With r2SCAN+rVV10, we obtain for wurtzite-structure AlN containing 4.17 at.% magnesium and 4.17 at.% silicon relative to total cations (fully relaxed, single Al44Mg2Si2N48 SQS, single domain) (remark: not checked against measurements) a piezoelectric tensor component e33 of 1.50 C m⁻², a piezoelectric tensor component e31 of -0.60 C m⁻², a piezoelectric tensor component e15 of -0.32 C m⁻² and an e31,f of -1.02 C m⁻².
Calculations on (ethylcyclopentadienyl)(pyrrolyl)ruthenium adsorbed on bare Co(0001) surface (slab cell with a surface area of 0.84 nm²) with rev-vdW-DF2//r2SCAN+rVV10 (remark: this method missed its lab check on desorption; crowded by its periodic images; the adsorbed molecule has a nearly broken bond) yield an adsorption energy for molecular (undissociated) adsorption, negative if favorable of -2.74 eV.
Calculations on the reaction Ge(OH)3⁺(g) → Ge(OH)2(g) + OH⁺(g) with ωB97M-V//ωB97X-D3(BJ) (remark: not checked against measurements) yield an E_diss at 0 K of 7.28 eV.
With optB88-vdW//rev-vdW-DF2, we obtain for CH3CHO on Si-terminated CoSi2(111) (remark: the same calculation in rev-vdW-DF2 missed its lab check) an adsorption energy, with more negative values meaning stronger binding of -1.09 eV and a formation energy relative to CH4(g), H2O(g) and H2(g) of 1.40 eV.
With DFT-r2SCAN, we obtain for Cu interstitial in hydrogenated amorphous silicon nitride (a-SiN:H, 20 at.% H) (charge state q = 0, lowest-energy site per supercell, averaged over supercells) (remark: not checked against measurements; the glass is a bond-switching model; the glass settled further in some cells; the guest binds to a flaw of the glass in some cells) a dissolution energy relative to bulk Cu of 2.08 eV and a dissolution energy with respect to a free Cu atom of -1.82 eV.
Calculations on bis(ethylcyclopentadienyl)ruthenium adsorbed on bare W(110) surface (slab cell with a surface area of 1.13 nm²) with r2SCAN+rVV10 (remark: crowded by its periodic images; the adsorbed molecule has a nearly broken bond) yield a change in surface dipole moment per simulation cell upon adsorption (positive when its positive end faces outward) of 0.97 e Å, a work function change upon adsorption of -1.56 eV, an adsorption-energy ZPE correction of -0.28 eV and a harmonic ΔS of adsorption at 250 °C and 1 bar of -211 J/(mol K).
Calculations on a Zn atom (neighbours O at 1.89, 2.00, 2.00 and 2.04 Å; H at 1.95 Å; nearest metal Zn at 2.96 Å; 1.95 Å from the defect) at interstitial H (charge 0; as H on metal; nearest metals Zn at 1.7 Å, Zn at 2.0 Å, In at 3.1 Å, Ga at 3.1 Å and Zn at 3.3 Å) in amorphous In-Ga-Zn-O (In:Ga:Zn = 2:1:2) with DFT-r2SCAN (remark: a learned potential made the glass; the structure isn't a minimum in HSE06; the isotropic part lacks core polarization; this form is never the stable one in HSE06) yield an isotropic ⁶⁷Zn hyperfine coupling constant of -30.2 MHz, a principal value of A(⁶⁷Zn) with the smallest magnitude of -21.0 MHz, a ⁶⁷Zn hyperfine principal value (intermediate in magnitude) of -30.9 MHz and a largest-magnitude principal value of the ⁶⁷Zn hyperfine tensor of -38.7 MHz.
With r2SCAN on HSE06 geometries, we obtain for N on As's site next to a vacancy of Ga in zinc-blende GaAs (F-43m) (charge -1, spin 1, about Cs symmetry, nucleus: As with 4 Ga at 2.45 to 2.47 Å, 4.06 Å from the atom with the most spin, mean of 2 alike) a C_Q(⁷⁵As) of 9.09 MHz and a local spin population from Voronoi analysis of 0.041 electrons.